formula	space group	functional	result
YPdAg2	I4/mmm	r2SCAN	mean Bader basin volume V$_{Bader}$ of Y 14.3 Å3; mean Bader basin volume V$_{Bader}$ of Pd 21.5 Å3; mean Bader basin volume V$_{Bader}$ of Ag 19.8 Å3
GaRu$_{6}$Ti$_{5}$	Immm, orthorhombic	r2SCAN	mean Bader basin volume V$_{Bader}$ of Ti 9.0 Å3; mean Bader basin volume V$_{Bader}$ of Ru 18.9 Å3; mean Bader basin volume V$_{Bader}$ of Ga 12.3 Å3